First-principles data

Q: What does r²SCAN+SOC give for Au3Na2CsBr6 [C2/m, #12]?
A: The atomic volume is 39 Å³ per atom.

Task: estimate the DFT-HSE06 result for ZnCu2I4 [I-42m, #121].
Answer: lowest zone-center optical phonon frequency (negative if imaginary) 47.05 cm^-1

Task: estimate the LAK result for alpha-PbO2-type germanium dioxide (shear strain of +3.6% between the [001] and [010] directions).
Answer: E_strain 5.439 meV/atom and shear stress 5.138 GPa

Q: What does DFT-r2SCAN give for Rh2MgCaN2 [P4/mmm, #123]?
A: The bulk elastic modulus is 128 GPa.